{"formula": "Nb5Al2C3", "sg": "R-3m, no. 166", "xc": "r2SCAN", "reflectance (λ = 450 nm) [%]": 49, "reflectance (λ = 550 nm) [%]": 51, "reflectance (λ = 633 nm) [%]": 55, "reflectance (λ = 650 nm) [%]": 56}
{"formula": "NiPd2Pt", "sg": "P4/mmm, no. 123", "xc": "r2SCAN", "local magnetic moment on Ni [Bohr magnetons]": 1.11, "local magnetic moment on Pd [Bohr magnetons]": 0.34, "local magnetic moment on Pt [Bohr magnetons]": 0.19}
{"formula": "Sc2ZrCu9", "sg": "R-3m", "xc": "r2SCAN", "ε2 at 0.5 eV excluding the intraband (Drude) term": 103, "ε2 at 0.75 eV excluding the intraband (Drude) term": 63, "ε2 at 1 eV excluding the intraband (Drude) term": 46, "ε2 at 1.25 eV excluding the intraband (Drude) term": 29, "ε2 at 1.5 eV excluding the intraband (Drude) term": 21, "ε2 at 2 eV excluding the intraband (Drude) term": 14}
{"formula": "TaV3Mn4", "sg": "Pmmm", "xc": "r2SCAN", "distance between the nearest vanadium and manganese atoms [angstrom]": 2.55, "distance between the nearest tantalum and manganese atoms [angstrom]": 2.60}